First-principles data

CsRbIn2Br6 (Cm, No. 8) was studied in PBEsol, where its frequency of the lowest Γ-point optical mode (negative values denote imaginary frequencies) equals 24.72 1/cm, its mean high-frequency relative permittivity equals 3.103 and its directionally averaged long-wavelength refractive index equals 1.762. Nb2VMn3 (P4/mmm, No. 123) (under biaxial strain of +3% in the (110) plane, other dimensions fixed) was studied in MACE-MPA-0 (machine-learned potential), where its frequency of the lowest Γ-point optical mode (negative values denote imaginary frequencies) equals 74.27 1/cm. Within r2SCAN, ScAlN2 (R-3m) (at 5 GPa) is found to have a frequency of the lowest Γ-point optical mode (negative values denote imaginary frequencies) of 234.7 1/cm, an isotropic average of the lattice thermal conductivity tensor at room temperature of 33.19 W/mK, a κ_ph(300 K) perpendicular to the c axis of 32.85 W/mK, a lattice contribution to the c-axis thermal conductivity at room temperature of 33.87 W/mK and a mean phonon thermal conductivity κ_ph at room temperature, excluding phonon-isotope scattering of 33.20 W/mK. La4Cu3Ge (Pmm2, No. 25) (under biaxial strain of +2.4% in the (001) plane, other dimensions fixed) was studied in PET-MAD-S 1.6 (machine-learned potential), where its frequency of the lowest Γ-point optical mode (negative values denote imaginary frequencies) equals 42.93 1/cm. Within HSE06, Zr4TiNb3Ge4 (I-42m, No. 121) is found to have a frequency of the lowest Γ-point optical mode (negative values denote imaginary frequencies) of 99.90 1/cm. Within r2SCAN, CaInAlS4 (Cmcm) is found to have a frequency of the lowest Γ-point optical mode (negative values denote imaginary frequencies) of 40.29 1/cm, an isotropic average of the lattice thermal conductivity tensor at room temperature of 5.429 W/mK and a mean phonon thermal conductivity κ_ph at room temperature, excluding phonon-isotope scattering of 5.451 W/mK. AuPd5As (P4/mmm, No. 123) was studied in PBEsol, where its frequency of the lowest Γ-point optical mode (negative values denote imaginary frequencies) equals 88.85 1/cm, its basal-plane ρ_e-ph at room temperature equals 7.243 uOhm cm, its phonon-limited electrical resistivity ρ_c at room temperature equals 9.596 uOhm cm, its electron-phonon coupling constant λ equals 0.183 and its 300 K electron mean free path equals 15.51 nm. alpha-YC2 (uniaxially strained by +1% along [110]) was studied in PBEsol, where its frequency of the lowest Γ-point optical mode (negative values denote imaginary frequencies) equals 320.8 1/cm. Al2S2Se (Imm2, No. 44) was studied in PET-OMAD-S+D3(BJ) (machine-learned potential), where its frequency of the lowest Γ-point optical mode (negative values denote imaginary frequencies) equals 98.29 1/cm, its isotropic average of the lattice thermal conductivity tensor at room temperature equals 9.343 W/mK and its mean phonon thermal conductivity κ_ph at room temperature, excluding phonon-isotope scattering equals 9.626 W/mK. Within r2SCAN, CsMg4SbBi2 (P4/mmm) is found to have a frequency of the lowest Γ-point optical mode (negative values denote imaginary frequencies) of 40.75 1/cm. Within r²SCAN+D3(BJ), Br (Fmmm, No. 69) (under an applied pressure of 2 GPa) is found to have a frequency of the lowest Γ-point optical mode (negative values denote imaginary frequencies) of 16.86 1/cm. RaSnO3 (Pm-3m) was studied in PET-MAD-S 1.6 (machine-learned potential), where its frequency of the lowest Γ-point optical mode (negative values denote imaginary frequencies) equals 113.6 1/cm. LaSeO3F (P-1, No. 2) (-4.5% strain along [001], no Poisson relaxation) was studied in r2SCAN, where its frequency of the lowest Γ-point optical mode (negative values denote imaginary frequencies) equals 35.97 1/cm, its mean high-frequency relative permittivity equals 2.845 and its directionally averaged long-wavelength refractive index equals 1.687. Within CHGNet 0.3.0 (machine-learned potential), VFe3 (Pm-3m, No. 221) (uniaxially strained by +0.5% along [111]) is found to have a frequency of the lowest Γ-point optical mode (negative values denote imaginary frequencies) of 146.3 1/cm. Within AM05, MgGeN2 (P3m1, No. 156) is found to have a frequency of the lowest Γ-point optical mode (negative values denote imaginary frequencies) of 155.6 1/cm. Within MACE-MPA-0 (machine-learned potential), Ti2HfNbRu4 (P4/mmm, No. 123) is found to have a frequency of the lowest Γ-point optical mode (negative values denote imaginary frequencies) of 105.9 1/cm. SrCO3 (Ama2, No. 40) was studied in PBEsol, where its frequency of the lowest Γ-point optical mode (negative values denote imaginary frequencies) equals 55.06 1/cm, its mean high-frequency relative permittivity equals 2.711 and its directionally averaged long-wavelength refractive index equals 1.647. In experiments on SrCO3 (Pnma), the refractive index is 1.61 (at 589 nm). CuPbAsO4 (P-1, No. 2) ((001)-plane biaxial strain: -1.5%) was studied in r2SCAN, where its frequency of the lowest Γ-point optical mode (negative values denote imaginary frequencies) equals 53.85 1/cm, its mean high-frequency relative permittivity equals 4.330 and its directionally averaged long-wavelength refractive index equals 2.081. Within r2SCAN, Ca2LaTaO6 (R-3, No. 148) is found to have a frequency of the lowest Γ-point optical mode (negative values denote imaginary frequencies) of 117.8 1/cm. AgAlO2 (P63/mmc, No. 194) ((0001)-plane biaxial strain: +2%) was studied in PBEsol, where its frequency of the lowest Γ-point optical mode (negative values denote imaginary frequencies) equals 49.69 1/cm, its isotropic average of the lattice thermal conductivity tensor at room temperature equals 32.28 W/mK, its κ_ph(300 K) perpendicular to the c axis equals 31.15 W/mK, its lattice contribution to the c-axis thermal conductivity at room temperature equals 34.54 W/mK and its mean phonon thermal conductivity κ_ph at room temperature, excluding phonon-isotope scattering equals 32.61 W/mK. Na3PS4 (Pmn21, No. 31) was studied in r2SCAN, where its frequency of the lowest Γ-point optical mode (negative values denote imaginary frequencies) equals 34.39 1/cm. HfTaMg2 (P4/mmm, No. 123) was studied in PET-OMat-S (machine-learned potential), where its frequency of the lowest Γ-point optical mode (negative values denote imaginary frequencies) equals 97.61 1/cm. Within r2SCAN, LiNbO3-type ZnTiO3 (R3c, No. 161) (uniaxially strained by -4.5% along [0001]) is found to have a frequency of the lowest Γ-point optical mode (negative values denote imaginary frequencies) of 128.0 1/cm, a mean high-frequency relative permittivity of 5.689, a directionally averaged long-wavelength refractive index of 2.385 and a birefringence (n_e − n_o) of -0.177. Within MACE-MPA-0 (machine-learned potential), Rb4RuO4 (C2/m, No. 12) is found to have a frequency of the lowest Γ-point optical mode (negative values denote imaginary frequencies) of 71.30 1/cm.